Calculated properties

[r²SCAN+U] LiMnPaO5 (space group C2/c): formation energy from the elements = -2.8 eV atom⁻¹
[r2SCAN meta-GGA] BaRu4Sn6 (space group I-42m, tetragonal): absolute value of the nuclear quadrupole coupling constant of ruthenium = 52.2 MHz, highest Ru NQR frequency = 14.8 MHz
[r2SCAN meta-GGA] HgPuO4 (space group P2_1/c, monoclinic): formation energy from the elements = -1.9 eV atom⁻¹
[r2SCAN meta-GGA] TiVNi6 (space group P-6m2): spectral reflectance R(λ) at 450 nm = 68 %, spectral reflectance R(λ) at 550 nm = 64 %, spectral reflectance R(λ) at 633 nm = 65 %, spectral reflectance R(λ) at 650 nm = 65 %
[r2SCAN meta-GGA] CaIr2ZnSi (space group P4/nmm): formation energy from the elements = -0.8 eV atom⁻¹
[r²SCAN+rVV10] Ba7ZnBi2O2 (space group I4/mmm): on-site magnetic moment m_Zn = 0.51 μ_B
[r²SCAN+rVV10] RbKTcCl6 (space group P-31c): V/N = 31 Å^3/atom
[r²SCAN shifted to the HSE06 gap] BaZrNb2O8 (space group P-3m1, trigonal): zero-frequency electronic refractive index = 1.85, high-frequency dielectric constant ε_∞ = 3.42, 589 nm refractive index = 1.88, Δn (long-wavelength limit) = 0.073, birefringence (λ = 589 nm) = 0.076, Abbe's number = 35
[r2SCAN meta-GGA] YCu2Al5 (space group Immm, orthorhombic): real part of the dielectric function at 633 nm = 4.7, imaginary permittivity ε″ at 633 nm = 33
[r2SCAN meta-GGA] Y3Rh4In (space group P4/mmm, tetragonal): avg. Bader vol. (Y) = 14.0 Å3, avg. Bader vol. (Rh) = 22.8 Å3, avg. Bader vol. (In) = 18.0 Å3
[r2SCAN meta-GGA] Mn7InN2 (space group P4/mmm, tetragonal) (remark: metallic, and in good metals electrons carry most of the heat): Pugh ratio (K/G) = 1.52, P-wave velocity V_P = 5.48 km/s, transverse sound velocity = 3.24 km/s, Debye sound velocity v_D = 3.59 km/s, Debye characteristic temperature = 455 K, theoretical minimum κ_L = 1.2 W/mK
[r²SCAN+rVV10] SrZnSb2 (space group I4/mmm, tetragonal): avg. Bader vol. (Sr) = 20.1 Å3, avg. Bader vol. (Zn) = 16.8 Å3, avg. Bader vol. (Sb) = 36.4 Å3